Computed values

Ge5Si [Imm2, No. 44]
functional: GFN1-xTB (tight binding)
volume per atom: 23.9 Å3/atom

MoN [P63/mmc, No. 194], ε_biax = -2.4% in the (10-10) plane
functional: HSE06
DOS within ~0.2 eV of EF: 0.284 states/eV per atom
total energy per atom referenced to zero strain: 31.21 meV/atom
mean in-plane stress (negative in compression): -21.50 GPa

ordered VSi0.25Ge0.75 [R3, No. 146]
functional: HSE06
incompressibility: 183 GPa

ordered In0.75Ga0.25P0.75As0.25 [Pm, No. 6]
functional: r²SCAN50
calculated Eg (direct): 3.428 eV

KCdSb [P63/mmc]
functional: HSE06
volume per atom: 35.2 Å3/atom

Ni3Pb [Pm-3m, No. 221]
functional: EAM (force field)
remark: without LO-TO splitting
highest-frequency Γ mode without LO–TO splitting: 182 cm⁻¹

TiSn3S6Te2 [P3m1, No. 156], uniaxial [11-20] strain of -4.5%
functional: HSE06+D3(BJ)
calculated bandgap: 0.00 eV

ordered Ge0.25Si0.75 [Pmmn, No. 59], ε_biax = +3% in the (001) plane
functional: GFN1-xTB (tight binding)
volume per atom: 23.3 Å3/atom

AlCo3Pt2 [P2/m, No. 10]
functional: PET-OMat-S (machine-learned potential)
volume per atom: 13.0 Å3/atom

ordered In0.75Ga0.25 [Pm-3m, No. 221], cell parameters taken from Mg3Ga
functional: HSE06
calculated bandgap: 0.00 eV

AuAgCl6 [R-3, No. 148], -1.5% biaxial strain in (0001), no Poisson relaxation
functional: DD-PBE0
remark: doubtful: the step to a band edge, which was taken from another method's bands, may not hold here
calculated Eg (direct): 1.276 eV

BaAu2 [P6/mmm, No. 191]
functional: LDA
DOS within ~0.2 eV of EF: 0.358 states/eV per atom

MgNb2B6 [P6/mmm, No. 191]
functional: r2SCAN
C33: 458.2 GPa
C44: 230.4 GPa
Voigt-Reuss-Hill Poisson ratio ν_VRH: 0.141
longitudinal wave speed cL in a polycrystal: 10.13 km/s
transverse acoustic velocity vT in polycrystalline form: 6.547 km/s
Debye temperature derived from elastic moduli: 1022 K

BeZn3Se2Te2 [Pmm2], at 3 GPa
functional: PBEsol
volume per atom: 22.5 Å3/atom

ordered Cd0.25Zn0.75Se0.25Te0.75 [Amm2, No. 38]
functional: PBEsol
incompressibility: 49 GPa

Pt5Ga [C2/m, No. 12]
functional: PBEsol
volume per atom: 14.9 Å3/atom

CaLa2HfO6 [R3, No. 146]
functional: PBEsol
E_form: -3.43 eV/atom

Pt2Cu [C2/c, No. 15], cell parameters taken from Al2Cu
functional: r2SCAN
bulk resistivity at room temperature: 25.9 μΩ-cm

Ti2CAs [R-3m, No. 166]
functional: PBEsol
incompressibility: 172 GPa

In2GaAs2P [Cm, No. 8]
functional: HSE06
calculated Eg (direct): 0.888 eV
directional harmonic mean hole mass ⟨1/mh*⟩⁻¹: 0.125 m0

BaGa2B2O7 [R32]
functional: LDA
calculated bandgap: 3.87 eV

Ag2CuPS4 [I-4, No. 82]
functional: PBEsol
remark: without LO-TO splitting
highest-frequency Γ mode without LO–TO splitting: 467 cm⁻¹

LaPdGa5 [P4/mmm, No. 123]
functional: MS1
volume per atom: 19.5 Å3/atom

ZrAuGa [P63mc, No. 186]
functional: r2SCAN
bulk resistivity at room temperature: 51.8 μΩ-cm

Sc5Co4Pd [P4/mmm, No. 123]
functional: PET-OMat-S (machine-learned potential)
incompressibility: 111 GPa

PtAu3 [P4/mmm, No. 123]
functional: PET-OMat-S (machine-learned potential)
E_form: 0.01 eV/atom

CsRbCdMg2O4 [Cm]
functional: mTASK
calculated Eg (direct): 3.578 eV

CuGa3Sb2Se2 [P-4m2], on the lattice of CuGa3As2Se2
functional: r2SCAN
remark: without LO-TO splitting
highest-frequency Γ mode without LO–TO splitting: 283 cm⁻¹

L12 Pt3Pb [Pm-3m]
functional: PET-OMat-S (machine-learned potential)
E_form: -0.08 eV/atom

Rb3ClBr2 [P-3m1, No. 164]
functional: r2SCAN
E_form: -2.13 eV/atom

Rb4HCl2Br [P2/m, No. 10], uniaxial [100] strain of +0.5%
functional: PET-OMAD-S (machine-learned potential)
total energy per atom referenced to zero strain: 0.036 meV/atom
axial stress under uniaxial loading (tensile positive): 0.068 GPa

Al6PAs3Sb2 [P-4m2, No. 115]
functional: r2SCAN
E_form: -0.49 eV/atom